DFT results

- NaClO₄·H₂O (space group C2/c): r2SCAN frequency ω of the strongest infrared-active mode 1091 1/cm, IIR of the strongest band 526 km/mol, total IR intensity 3912 km/mol, maximum polar LO phonon wavenumber 3759 1/cm
- eldfellite (NaFe(SO₄)₂): r²SCAN+U and HSE06 frequency ω of the strongest infrared-active mode 994 1/cm, IIR of the strongest band 3025 km/mol, total IR intensity 9948 km/mol, maximum polar LO phonon wavenumber 1313 1/cm
- C12H8MnN4S2 (space group C2/c): r²SCAN+rVV10 and HSE06 frequency ω of the strongest infrared-active mode 2105 1/cm, IIR of the strongest band 2067 km/mol, total IR intensity 4702 km/mol, maximum polar LO phonon wavenumber 3222 1/cm
- Ba₂ThS₆ (space group P4₂/nmc): r²SCAN+rVV10 and r²SCAN frequency ω of the strongest infrared-active mode 292 1/cm, IIR of the strongest band 1157 km/mol, total IR intensity 3037 km/mol, maximum polar LO phonon wavenumber 500 1/cm
- NH₄Ni(HCO₂)Cl₂ (space group C2/c): r²SCAN+U+rVV10 and HSE06 frequency ω of the strongest infrared-active mode 3096 1/cm, IIR of the strongest band 1947 km/mol, total IR intensity 7785 km/mol, maximum polar LO phonon wavenumber 3422 1/cm
- Cs5Nb2S4Cl9 (space group Immm): r²SCAN+rVV10 and r²SCAN frequency ω of the strongest infrared-active mode 261 1/cm, IIR of the strongest band 249 km/mol, total IR intensity 1773 km/mol, maximum polar LO phonon wavenumber 592 1/cm
- Mg2Mn(PO4)2 (space group P21/c): r²SCAN+U and HSE06 frequency ω of the strongest infrared-active mode 1074 1/cm, IIR of the strongest band 1851 km/mol, total IR intensity 8150 km/mol, maximum polar LO phonon wavenumber 1189 1/cm
- Eu2H3Cl (space group P-3m1): PBEsol+U frequency ω of the strongest infrared-active mode 515 1/cm, IIR of the strongest band 6451 km/mol, total IR intensity 10528 km/mol, maximum polar LO phonon wavenumber 1101 1/cm
- Ba2AuP (space group Fm-3m): r²SCAN+rVV10 and r²SCAN frequency ω of the strongest infrared-active mode 148 1/cm, IIR of the strongest band 2495 km/mol, total IR intensity 2512 km/mol, maximum polar LO phonon wavenumber 213 1/cm
- SrNi(SO4)2 (space group R-3): r²SCAN+U and HSE06 frequency ω of the strongest infrared-active mode 1104 1/cm, IIR of the strongest band 3638 km/mol, total IR intensity 6990 km/mol, maximum polar LO phonon wavenumber 1211 1/cm
- La₂SnO₅ (space group Pbam): r2SCAN frequency ω of the strongest infrared-active mode 269 1/cm, IIR of the strongest band 1883 km/mol, total IR intensity 7154 km/mol, maximum polar LO phonon wavenumber 606 1/cm
- BaSO4 (space group Pnma): r2SCAN frequency ω of the strongest infrared-active mode 1055 1/cm, IIR of the strongest band 853 km/mol, total IR intensity 3292 km/mol, maximum polar LO phonon wavenumber 1236 1/cm
- scheelite SrWO4 (space group I41/a): r2SCAN frequency ω of the strongest infrared-active mode 808 1/cm, IIR of the strongest band 1809 km/mol, total IR intensity 3532 km/mol, maximum polar LO phonon wavenumber 904 1/cm
- TiMnIrSi (space group F-43m): r2SCAN frequency ω of the strongest infrared-active mode 287 1/cm, IIR of the strongest band 4507 km/mol, total IR intensity 5995 km/mol, maximum polar LO phonon wavenumber 404 1/cm
- Rb₂UO₄ (space group I4/mmm): r2SCAN frequency ω of the strongest infrared-active mode 424 1/cm, IIR of the strongest band 3989 km/mol, total IR intensity 6568 km/mol, maximum polar LO phonon wavenumber 766 1/cm
- Rb₄CdCl₆ (space group R-3c): r²SCAN+rVV10 and r²SCAN frequency ω of the strongest infrared-active mode 148 1/cm, IIR of the strongest band 328 km/mol, total IR intensity 1039 km/mol, maximum polar LO phonon wavenumber 212 1/cm
- ErSF (space group P4/nmm): r2SCAN frequency ω of the strongest infrared-active mode 195 1/cm, IIR of the strongest band 519 km/mol, total IR intensity 1199 km/mol, maximum polar LO phonon wavenumber 433 1/cm
- MgSc₂HfS₆ (space group R3): r2SCAN frequency ω of the strongest infrared-active mode 266 1/cm, IIR of the strongest band 2312 km/mol, total IR intensity 8284 km/mol, maximum polar LO phonon wavenumber 396 1/cm
- LaYV₂O₈ (space group I-4m2): r2SCAN frequency ω of the strongest infrared-active mode 778 1/cm, IIR of the strongest band 5602 km/mol, total IR intensity 11925 km/mol, maximum polar LO phonon wavenumber 953 1/cm
- Sr2LaWO6 (space group C2/m): r²SCAN+U and HSE06 frequency ω of the strongest infrared-active mode 467 1/cm, IIR of the strongest band 1933 km/mol, total IR intensity 11267 km/mol, maximum polar LO phonon wavenumber 707 1/cm
- MgAl2TeO6 (space group C2/c): r2SCAN frequency ω of the strongest infrared-active mode 401 1/cm, IIR of the strongest band 1146 km/mol, total IR intensity 8109 km/mol, maximum polar LO phonon wavenumber 964 1/cm
- MgSb₂Te₄ (space group R-3m): r²SCAN+rVV10 and r²SCAN frequency ω of the strongest infrared-active mode 59 1/cm, IIR of the strongest band 1631 km/mol, total IR intensity 4961 km/mol, maximum polar LO phonon wavenumber 242 1/cm
- LiIn(CN₂)₂ (space group Pbcn): r2SCAN frequency ω of the strongest infrared-active mode 2109 1/cm, IIR of the strongest band 6170 km/mol, total IR intensity 9311 km/mol, maximum polar LO phonon wavenumber 2258 1/cm
- β-GaN: r2SCAN frequency ω of the strongest infrared-active mode 546 1/cm, IIR of the strongest band 1792 km/mol, total IR intensity 1792 km/mol, maximum polar LO phonon wavenumber 734 1/cm [measured: zone-centre LO phonon 742 cm⁻¹ (zincblende)]
- rooseveltite (BiAsO₄): r2SCAN frequency ω of the strongest infrared-active mode 835 1/cm, IIR of the strongest band 633 km/mol, total IR intensity 5123 km/mol, maximum polar LO phonon wavenumber 899 1/cm
- AgIr(SO₄)₂ (space group C2/m): r2SCAN frequency ω of the strongest infrared-active mode 914 1/cm, IIR of the strongest band 3517 km/mol, total IR intensity 8825 km/mol, maximum polar LO phonon wavenumber 1279 1/cm
- NaCl·2H₂O (space group P2₁/c): r²SCAN+rVV10 and r²SCAN frequency ω of the strongest infrared-active mode 3597 1/cm, IIR of the strongest band 620 km/mol, total IR intensity 4597 km/mol, maximum polar LO phonon wavenumber 3690 1/cm
- Ca₅P₃H (space group P6₃/mcm): r2SCAN frequency ω of the strongest infrared-active mode 701 1/cm, IIR of the strongest band 2707 km/mol, total IR intensity 9176 km/mol, maximum polar LO phonon wavenumber 738 1/cm
- orthorhombic perovskite YInO₃: r2SCAN frequency ω of the strongest infrared-active mode 375 1/cm, IIR of the strongest band 659 km/mol, total IR intensity 3912 km/mol, maximum polar LO phonon wavenumber 663 1/cm
- HgGa₄As₄Se (space group R3m): r²SCAN+rVV10 and r²SCAN frequency ω of the strongest infrared-active mode 263 1/cm, IIR of the strongest band 1033 km/mol, total IR intensity 1959 km/mol, maximum polar LO phonon wavenumber 283 1/cm
- Ba₃SbBO₃ (space group P6₃/mmc): r²SCAN+rVV10 and r²SCAN frequency ω of the strongest infrared-active mode 1189 1/cm, IIR of the strongest band 3644 km/mol, total IR intensity 5861 km/mol, maximum polar LO phonon wavenumber 1230 1/cm
- Tl₄PbTe₃ (space group I4/mcm): r²SCAN+rVV10 and r²SCAN frequency ω of the strongest infrared-active mode 43 1/cm, IIR of the strongest band 1061 km/mol, total IR intensity 2444 km/mol, maximum polar LO phonon wavenumber 107 1/cm